Ba1 Ca1 O6 Ti2 in No. 38; HSE06; high-frequency relative permittivity: 4.35; lowest optical phonon frequency at Γ: 94 cm-1; highest zone-centre vibrational frequency including the LO shift: 855 cm-1
Mg3 Nb2 O8 in No. 64; r2SCAN; high-frequency relative permittivity: 3.41; lowest optical phonon frequency at Γ: 104 cm-1; highest zone-centre vibrational frequency including the LO shift: 891 cm-1
calciotantite (CaTa<sub>4</sub>O<sub>11</sub>); r2SCANh; high-frequency relative permittivity: 4.47; lowest optical phonon frequency at Γ: 64 cm-1; highest zone-centre vibrational frequency including the LO shift: 922 cm-1
Ag2 Ge1 Hg1 S4 in No. 7; r2SCAN; high-frequency relative permittivity: 7.34; lowest optical phonon frequency at Γ: 23 cm-1; highest zone-centre vibrational frequency including the LO shift: 390 cm-1; maximum principal static relative permittivity: 13.4
La<sub>4</sub>Ga<sub>2</sub>O<sub>9</sub> cuspidine; r2SCANh; high-frequency relative permittivity: 3.56; lowest optical phonon frequency at Γ: 66 cm-1; highest zone-centre vibrational frequency including the LO shift: 787 cm-1
lithium niobite (LiNbO<sub>2</sub>); r2SCANh; high-frequency relative permittivity: 8.08; lowest optical phonon frequency at Γ: 72 cm-1; highest zone-centre vibrational frequency including the LO shift: 748 cm-1
Ga1 Nd3 O6 in No. 36; r2SCANh; high-frequency relative permittivity: 3.83; lowest optical phonon frequency at Γ: 71 cm-1; highest zone-centre vibrational frequency including the LO shift: 670 cm-1
Al2 As3 Ga1 in No. 9; r2SCANh; high-frequency relative permittivity: 8.72; lowest optical phonon frequency at Γ: 73 cm-1; highest zone-centre vibrational frequency including the LO shift: 392 cm-1
thortveitite-type Mg<sub>2</sub>As<sub>2</sub>O<sub>7</sub> in No. 12; r2SCANh; high-frequency relative permittivity: 2.88; lowest optical phonon frequency at Γ: -70 cm-1; highest zone-centre vibrational frequency including the LO shift: 1106 cm-1
Hg1 Mg2 Te3 in No. 9; HSEsol; high-frequency relative permittivity: 6.40; lowest optical phonon frequency at Γ: 26 cm-1; highest zone-centre vibrational frequency including the LO shift: 281 cm-1
Bi1 Cu1 Te2 in No. 156; r2SCAN; high-frequency relative permittivity: 26.71
Cs1 Te3 Y1 Zn1 in No. 63; r2SCAN; high-frequency relative permittivity: 6.07